DFT results

According to MACE-MPA-0 (machine-learned potential), Hf2Zr4MnSn2 (space group Amm2) (remark: doubtful: it relaxed to a cell whose proportions differ from the given one's by over 8%; without LO-TO splitting) has a highest-frequency Γ mode without LO–TO splitting of 207 cm⁻¹.

At the rVV10 level, orthorhombic PbH3BrClF (space group Pnma, no. 62) (at p = 4 GPa) (remark: without LO-TO splitting) shows a highest-frequency Γ mode without LO–TO splitting of 1873 cm⁻¹.

At the HSE12s level, hexagonal Ti4InSiC2 (space group P-6m2, no. 187) (remark: without LO-TO splitting) shows a highest-frequency Γ mode without LO–TO splitting of 659 cm⁻¹.

According to PET-OMat-S (machine-learned potential), TiTaCo4Ir2 (space group Pmm2) (remark: without LO-TO splitting) has a highest-frequency Γ mode without LO–TO splitting of 266 cm⁻¹.

At the SevenNet-0 (machine-learned potential) level, tetragonal lanthanum manganese iron arsenide (La2MnFe3As4) (space group P-4m2, no. 115) (remark: not the ground state; without LO-TO splitting) shows a highest-frequency Γ mode without LO–TO splitting of 256 cm⁻¹.

According to rVV10, monoclinic C8H2Cl4O4 (space group C2/m, no. 12) (remark: without LO-TO splitting) has a highest-frequency Γ mode without LO–TO splitting of 2891 cm⁻¹.

At the r²SCAN+rVV10 level, Ca2Co3Au (space group R-3m) (remark: without LO-TO splitting) shows a highest-frequency Γ mode without LO–TO splitting of 240 cm⁻¹.

According to HSE06, hexagonal intermetallic RhCu6Pt (space group P-6m2, no. 187) (remark: without LO-TO splitting) has a highest-frequency Γ mode without LO–TO splitting of 238 cm⁻¹.

At the PBEsol level, rhombohedral intermetallic BaMgZn2 (space group R3m, no. 160) (remark: without LO-TO splitting) shows a highest-frequency Γ mode without LO–TO splitting of 226 cm⁻¹.

According to PBEsol, cubic perovskite LiSrH3 (remark: without LO-TO splitting) has a highest-frequency Γ mode without LO–TO splitting of 1089 cm⁻¹.

According to AM05, anti-CdI2-type Ta2C (remark: without LO-TO splitting) has a highest-frequency Γ mode without LO–TO splitting of 673 cm⁻¹.

According to PET-OMat-S (machine-learned potential), tetragonal cobalt aluminum silicide (Co5AlSi4) (space group P4/mmm, no. 123) (remark: without LO-TO splitting) has a highest-frequency Γ mode without LO–TO splitting of 365 cm⁻¹.

At the SevenNet-l3i5 (machine-learned potential) level, triclinic ZnGaAlSe3Te (space group P1, no. 1) (remark: without LO-TO splitting) shows a highest-frequency Γ mode without LO–TO splitting of 343 cm⁻¹.

According to PBEsol, monoclinic Mn3FeGe2F12 (space group C2, no. 5) (remark: without LO-TO splitting) has a highest-frequency Γ mode without LO–TO splitting of 427 cm⁻¹.

At the SevenNet-l3i5 (machine-learned potential) level, trigonal palladium indium tin antimonide (Pd4In3Sn2Sb) (space group P3m1, no. 156) (remark: without LO-TO splitting) shows a highest-frequency Γ mode without LO–TO splitting of 159 cm⁻¹.

According to PBEsol, hexagonal intermetallic FeCo7 (space group P-6m2, no. 187) (remark: without LO-TO splitting) has a highest-frequency Γ mode without LO–TO splitting of 305 cm⁻¹.

According to PBEsol, hexagonal lanthanum copper germanide (LaCuGe) (space group P-6m2, no. 187) (under biaxial strain of +0.75% in the (0001) plane) (remark: without LO-TO splitting) has a highest-frequency Γ mode without LO–TO splitting of 215 cm⁻¹.

At the MACE-MPA-0 (machine-learned potential) level, rhombohedral intermetallic Ta7Pt6 (space group R-3m, no. 166) (remark: without LO-TO splitting) shows a highest-frequency Γ mode without LO–TO splitting of 230 cm⁻¹.

According to PET-OMAD-S (machine-learned potential), Zn2SnTe4 (space group I-42m) (remark: without LO-TO splitting) has a highest-frequency Γ mode without LO–TO splitting of 184 cm⁻¹.

According to Stillinger-Weber (force field), orthorhombic ordered Cd0.75Hg0.25S0.5Te0.5 (space group Pmm2, no. 25) (remark: without LO-TO splitting) has a highest-frequency Γ mode without LO–TO splitting of 365 cm⁻¹.

At the PET-OMat-S (machine-learned potential) level, cubic intermetallic Nb15In (space group Pm-3m, no. 221) (remark: without LO-TO splitting) shows a highest-frequency Γ mode without LO–TO splitting of 219 cm⁻¹.

According to SevenNet-0 (machine-learned potential), hexagonal intermetallic UCuGa (space group P6_3/mmc, no. 194) (remark: without LO-TO splitting) has a highest-frequency Γ mode without LO–TO splitting of 183 cm⁻¹.

At the PET-MAD-S 1.6 (machine-learned potential) level, monoclinic C4H7BrAtNS2 (space group Cc, no. 9) (remark: without LO-TO splitting) shows a highest-frequency Γ mode without LO–TO splitting of 3116 cm⁻¹.

According to MACE-MPA-0 (machine-learned potential), Pb2SnNb3O9 (space group Cmmm) (remark: without LO-TO splitting) has a highest-frequency Γ mode without LO–TO splitting of 492 cm⁻¹.